First-principles data

## MgNiZn$_2$ (space group No. 139)
r²SCAN results
average QTAIM charge of Mg: 1.58 e
average QTAIM charge of Ni: -0.84 e
average QTAIM charge of Zn: -0.37 e

## MnCu14Au (space group Amm2)
r²SCAN results
average QTAIM charge of Mn: 0.77 e
average QTAIM charge of Cu: 0.00 e
average QTAIM charge of Au: -0.75 e

## K3Bi2ScTe6 (space group C2/m)
r2SCAN+rVV10 results
average QTAIM charge of K: 0.79 e
average QTAIM charge of Bi: 0.90 e
average QTAIM charge of Sc: 1.73 e
average QTAIM charge of Te: -0.98 e

## Mn$_2$Fe$_2$Ru (space group No. 12)
r²SCAN results
average QTAIM charge of Mn: 0.43 e
average QTAIM charge of Fe: -0.03 e
average QTAIM charge of Ru: -0.80 e

## Ba$_3$Pt$_4$As$_4$ (space group No. 71)
r²SCAN results
average QTAIM charge of Ba: 1.34 e
average QTAIM charge of Pt: -0.74 e
average QTAIM charge of As: -0.26 e

## InHfS$_2$ (space group No. 156)
r2SCAN+rVV10 results
average QTAIM charge of In: 0.33 e
average QTAIM charge of Hf: 2.11 e
average QTAIM charge of S: -1.22 e

## AgIn$_2$ (space group No. 225)
r²SCAN results
average QTAIM charge of Ag: -0.58 e
average QTAIM charge of In: 0.29 e

## Y$_3$ZrFe$_8$ (space group No. 160)
r²SCAN results
average QTAIM charge of Y: 1.41 e
average QTAIM charge of Zr: 1.22 e
average QTAIM charge of Fe: -0.68 e

## Hf$_4$NiAuP$_2$ (space group No. 6)
r²SCAN results
average QTAIM charge of Hf: 1.57 e
average QTAIM charge of Ni: -1.41 e
average QTAIM charge of Au: -1.71 e
average QTAIM charge of P: -1.59 e

## AgMn$_5$I$_{12}$ (space group No. 12)
r2SCAN+U+rVV10 results
average QTAIM charge of Ag: 0.43 e
average QTAIM charge of Mn: 1.21 e
average QTAIM charge of I: -0.54 e

## LiLa$_2$IrO$_6$ (space group No. 14)
r²SCAN results
average QTAIM charge of Li: 0.91 e
average QTAIM charge of La: 2.17 e
average QTAIM charge of Ir: 1.95 e
average QTAIM charge of O: -1.20 e

## ZrPd$_7$ (space group No. 225)
r²SCAN results
average QTAIM charge of Zr: 1.81 e
average QTAIM charge of Pd: -0.26 e